model structure 3 for the SiO2-on-Si(001) system, Si atom (bonded to 1 H at 1.48 Å and 3 Si at 2.31 to 2.33 Å; bonded to the added H; 2.1 Å into the Si from the interface) at a Si vacancy with added 3 H (charge 0; spin moment 1 μB; 3.3 Å into the Si from the interface) in a stack | HSE06 ΔSCF (remark: atoms' shifts narrowly missed their lab check; one small model of the interface; the mean of any spin-split line; the frozen core made Si's shifts 12% too large in test molecules) | change in the same atom's Si 2p binding energy on introducing the defect -0.04 eV